Computed values

nickel telluride (Ni₃Te₂) (space group P2₁/m, No. 11) by DFT (r2SCAN) → optical reflectivity R at 450 nm 37 %, optical reflectivity R at 550 nm 44 %, optical reflectivity R at 633 nm 55 %, optical reflectivity R at 650 nm 57 %
Pu₂TeF₄ (space group R3̄m, No. 166) by r2SCAN+U → average atomic basin volume of plutonium from Bader analysis 18.3 Å^3, average atomic basin volume of tellurium from Bader analysis 37.3 Å^3, average atomic basin volume of fluorine from Bader analysis 11.6 Å^3
rubidium copper gold oxide (Rb₇CuAu₄O₂) (space group Immm, No. 71) by DFT (r2SCAN) → average atomic basin volume of rubidium from Bader analysis 27.5 Å^3, average atomic basin volume of copper from Bader analysis 21.7 Å^3, average atomic basin volume of gold from Bader analysis 45.1 Å^3, average atomic basin volume of oxygen from Bader analysis 17.4 Å^3
Y₃C₂Bi (space group P6₃/mmc, No. 194) by DFT (r2SCAN) → bulk resistivity times mean free path along the axis where the product is largest 167 ×10⁻¹⁶ Ω m²
SrLaNi10 (space group Pmmm) by DFT (r2SCAN) → number of 5d electrons per lanthanum atom in filled states 2.6, DOS-weighted average of E − EF over occupied La 5d states -2.93 eV, number of 4f electrons per lanthanum atom in filled states 0.3, DOS-weighted average of E − EF over occupied La 4f states -1.83 eV, number of 3d electrons per nickel atom in filled states 8.9, DOS-weighted average of E − EF over occupied Ni 3d states -1.84 eV
lanthanum yttrium neptunium oxide (LaYNpO₆) (space group P3̄1c, No. 163) by DFT (r2SCAN) → hull distance 50 meV/atom, atomization energy per atom 6.76 eV per atom, mass density 6.54 g/cm3, DFT+SOC formation energy -3.525 eV per atom
Hf₅RuZn₄ intermetallic (space group P4/mmm, No. 123) by DFT (r2SCAN) → formation energy -0.35 eV per atom
MnIn2Cl2F2 (space group C2/m) by r2SCAN+U+rVV10 → formation energy -1.78 eV per atom
EuHg₂In intermetallic (space group Fm3̄m, No. 225) by DFT (r2SCAN) → volume per atom 25.2 Å^3/atom
cesium thallium thorium chloride (CsTlThCl₆) (space group P3̄1c, No. 163) by r2SCAN+rVV10 → hull distance 89 meV/atom, atomization energy per atom 4.14 eV per atom, mass density 4.07 g/cm3, DFT+SOC formation energy -2.188 eV per atom
strontium gold silicide (SrAu₄Si₂) (space group Cmmm, No. 65) by DFT (r2SCAN) → mean Bader charge on strontium atoms 1.44 e, mean Bader charge on gold atoms -0.60 e, mean Bader charge on silicon atoms 0.47 e
VCr2 (space group I4/mmm) by DFT (r2SCAN) → mean Bader charge on vanadium atoms 0.46 e, mean Bader charge on chromium atoms -0.23 e
ScZrRuZn (space group P4mm) by DFT (r2SCAN) → volume per atom 17.7 Å^3/atom
ordered Mg₀.₅Hg₀.₅Br₂ (space group R3̄m, No. 166) by r2SCAN with spin–orbit coupling → bandgap (r2SCAN, SOC included) 2.49 eV
yttrium scandium silicide (Y₂ScSi₂) (space group Immm, No. 71) by DFT (r2SCAN) → average atomic basin volume of yttrium from Bader analysis 17.9 Å^3, average atomic basin volume of scandium from Bader analysis 16.2 Å^3, average atomic basin volume of silicon from Bader analysis 30.1 Å^3
Sc₂PoS₂ (space group Immm, No. 71) by r2SCAN+rVV10 shifted to the HSE06 gap → calculated excess of the optical onset over the energy gap 0.65 eV, E_onset (direct absorption, α = 10/μm) 1.92 eV, direct contribution to the absorption coefficient at 589 nm 14 per μm, η_max of an ideal 0.5 μm thick solar cell (direct transitions only) 15.7 %
FrGa(SeO₄)₂ (space group C2/m, No. 12) by DFT (r2SCAN) → electron band mass 0.54 m_0
TiW2Si6 (space group C222) by DFT (r2SCAN) → formation energy -0.36 eV per atom
Ti₁₂IrIn₃ intermetallic (space group P4/mmm, No. 123) by DFT (r2SCAN) → mean Bader charge on titanium atoms 0.66 e, mean Bader charge on iridium atoms -2.93 e, mean Bader charge on indium atoms -1.66 e
PaICl (space group C2/m, No. 12) by r2SCAN+rVV10 → electron effective mass me* along the b direction 2.0 m_0, electron effective mass in a direction tilted 3 degrees from the perpendicular to the ab plane 6.4 m_0, effective electron mass at 3° to the a direction 19 m_0
yttrium palladium gold germanide (Y₂PdAu₃Ge₄) (space group P4̄m2, No. 115) by DFT (r2SCAN) → average atomic basin volume of yttrium from Bader analysis 16.4 Å^3, average atomic basin volume of palladium from Bader analysis 18.9 Å^3, average atomic basin volume of gold from Bader analysis 24.2 Å^3, average atomic basin volume of germanium from Bader analysis 17.8 Å^3
Y2Mg3Pd4 (space group P-3m1) by DFT (r2SCAN) (remark: elastically unstable) → elastic modulus c11 119 GPa, elastic modulus c12 82.6 GPa, elastic modulus c13 63.3 GPa, elastic modulus c33 108 GPa, elastic modulus c44 11.5 GPa, elastic modulus c14 16.4 GPa
iron hafnium antimonide (Fe₂HfSb) (space group P6₃/mmc, No. 194) by DFT (r2SCAN) → magnitude of the Fe spin magnetic moment with spin-orbit coupling 2.18 Bohr magnetons, magnitude of the Hf spin magnetic moment with spin-orbit coupling 0.16 Bohr magnetons
Sc2GaGe2 (space group Immm) by DFT (r2SCAN) → formation energy -0.69 eV per atom
VNi6Zn (space group P4/mmm) by DFT (r2SCAN) → NN Ni–Ni separation 2.46 Å, closest V–Ni contact distance 2.46 Å, closest Ni–Zn contact distance 2.50 Å
C₆H₉GdO₉ (space group P2₁, No. 4) by r2SCAN+rVV10 → net spin moment 0.28 μ_B/atom
copper tin phosphide (CuSnP) (space group P6̄m2, No. 187) by DFT (r2SCAN) → intraband plasma frequency 5.34 eV, Fermi velocity vF (rms) 9.46 ×10⁵ m/s, ρ·λ 17.1 ×10⁻¹⁶ Ω m², ωp,min 4.42 eV, max. plasma freq. 5.75 eV, best-axis ρλ 14.5 ×10⁻¹⁶ Ω m²
HfPdAgAl intermetallic (space group F4̄3m, No. 216) by DFT (r2SCAN) → volume per atom 16.9 Å^3/atom
CsKAuH3 (space group P63/mmc) by DFT (r2SCAN) → average atomic basin volume of cesium from Bader analysis 39.4 Å^3, average atomic basin volume of potassium from Bader analysis 23.4 Å^3, average atomic basin volume of gold from Bader analysis 35.2 Å^3, average atomic basin volume of hydrogen from Bader analysis 12.5 Å^3
titanium gold carbide (Ti₂AuC) (space group R3̄m, No. 166) by DFT (r2SCAN) → Vzz(Ti) 1.72 ×10²¹ V/m², EFG asymmetry parameter η at the Ti site 0.00, Ti NQCC (absolute value) 10.3 MHz, maximum titanium nuclear quadrupole resonance (NQR) frequency 2.20 MHz, Vzz(C) 0.08 ×10²¹ V/m², EFG asymmetry parameter η at the C site 0.00
C15 Laves phase CeMg2 (space group Fd-3m) by DFT (r2SCAN) → interband part of Im ε(ω) at a photon energy of 0.5 eV 86, interband part of Im ε(ω) at a photon energy of 0.75 eV 64, interband part of Im ε(ω) at a photon energy of 1 eV 46, interband part of Im ε(ω) at a photon energy of 1.25 eV 31, interband part of Im ε(ω) at a photon energy of 1.5 eV 23, interband part of Im ε(ω) at a photon energy of 2 eV 13
cadmium diarsenide (CdAs₂) (space group I4₁22, No. 98) by r2SCAN+rVV10 → Vzz(Cd) 7.65 ×10²¹ V/m², EFG asymmetry parameter η at the Cd site 0.19, Vzz(As) -14.5 ×10²¹ V/m², EFG asymmetry parameter η at the As site 0.95, As NQCC (absolute value) 109 MHz, maximum arsenic nuclear quadrupole resonance (NQR) frequency 62.3 MHz